First-principles data

* an O vacancy with added H near the interface of amorphous Al2O3 on amorphous InGa3Zn2O8, 0.4 Å into the amorphous Al2O3 from interface 2: r2SCAN (remark: one site in one model; includes a wider rearrangement of the stack; not checked against measurements) binding energy (positive if bound) relative to a free H atom (charge +1 before and after) 3.85 eV
* O vacancy with added H near the interface of SiO2 on the polar faces of GaN, a-SiO2/GaN(0001) Ga-face, interface 1, 0.7 Å into the a-SiO2: HISS (remark: one site in one model; includes a wider rearrangement of the stack; not checked against measurements) binding energy (positive if bound) relative to a free H atom (charge -1 before and after) 3.46 eV, binding energy (positive if bound) relative to a free H atom (Fermi level at the CBM of GaN) 3.46 eV
* H-decorated O vacancy near the interface of amorphous HfO2 on amorphous InGa3Zn2O8, 0.1 Å deep in a-HfO2, measured from interface 2: HSE06 (remark: one site in one model; not checked against measurements) binding energy (positive if bound) relative to a free H atom (charge +1 before and after) 2.71 eV
* a Si dangling bond (backed by three C) with added H near the interface of SiO2 on 4H-SiC(11-20), 0.8 Å into the 4H-SiC from interface 2: HSE06 (remark: one site in one model; a lower structure may be missing; this method missed its lab check) binding energy (positive if bound) relative to a free H atom (charge 0 before and after) 3.66 eV, binding energy (positive if bound) relative to a free H atom (Fermi level at the VBM of 4H-SiC) 1.97 eV, binding energy (positive if bound) relative to a free H atom (Fermi level at mid-gap of 4H-SiC) 3.53 eV, binding energy (positive if bound) relative to a free H atom (Fermi level at the CBM of 4H-SiC) 3.46 eV
* N_Si–H complex near the Si(001)/SiO2 interface, 2.8 Å from interface 1 on the Si side: HISS (remark: one site in one model; includes a wider rearrangement of the stack; not checked against measurements) binding energy (positive if bound) relative to a free H atom (charge 0 before and after) 3.30 eV, binding energy (positive if bound) relative to a free H atom (Fermi level at the VBM of Si) 3.12 eV, binding energy (positive if bound) relative to a free H atom (Fermi level at mid-gap of Si) 3.30 eV, binding energy (positive if bound) relative to a free H atom (Fermi level at the CBM of Si) 2.78 eV
* (Si_Ga + H) near the a-SiO2/a-InGaZnO4 interface (model 2), 4.2 Å deep in a-InGaZnO4, measured from interface 1: HSE06 (remark: one site in one model; not checked against measurements) binding energy (positive if bound) relative to a free H atom (Fermi level at the VBM of amorphous InGaZnO4) 5.03 eV, binding energy (positive if bound) relative to a free H atom (Fermi level at mid-gap of amorphous InGaZnO4) 3.72 eV, binding energy (positive if bound) relative to a free H atom (Fermi level at the CBM of amorphous InGaZnO4) 2.41 eV
* an O vacancy with added H near the interface of amorphous HfO2 on amorphous InGaZn4O7, 0.1 Å into the amorphous InGaZn4O7 from interface 2: HSE06 (remark: one site in one model; a lower structure may be missing; the passivant doesn't stay bonded at the defect; includes a wider rearrangement of the stack; its depth differs with its charge; not checked against measurements) binding energy (positive if bound) relative to a free H atom (Fermi level at the VBM of amorphous InGaZn4O7) 5.59 eV, binding energy (positive if bound) relative to a free H atom (Fermi level at mid-gap of amorphous InGaZn4O7) 4.36 eV, binding energy (positive if bound) relative to a free H atom (Fermi level at the CBM of amorphous InGaZn4O7) 3.12 eV
* near-interfacial Zn-on-In defect (H added) in Al2O3 (amorphous) on In2O3(001) (bixbyite), distance to interface 1: 3.9 Å, bixbyite In2O3 side: r2SCAN (remark: one site in one model; not checked against measurements) binding energy (positive if bound) relative to a free H atom (Fermi level at the VBM of bixbyite In2O3) 4.81 eV, binding energy (positive if bound) relative to a free H atom (Fermi level at mid-gap of bixbyite In2O3) 4.23 eV, binding energy (positive if bound) relative to a free H atom (Fermi level at the CBM of bixbyite In2O3) 3.40 eV
* H-decorated O vacancy near the interface of amorphous Al2O3 on amorphous InGaZn4O7, 6.4 Å deep in a-InGaZn4O7, measured from interface 1: HISS (remark: one site in one model; a lower structure may be missing; the passivant doesn't stay bonded at the defect; includes a wider rearrangement of the stack; not checked against measurements) binding energy (positive if bound) relative to a free H atom (charge +2 before and after) 3.00 eV, binding energy (positive if bound) relative to a free H atom (Fermi level at the VBM of amorphous InGaZn4O7) 5.94 eV, binding energy (positive if bound) relative to a free H atom (Fermi level at mid-gap of amorphous InGaZn4O7) 4.24 eV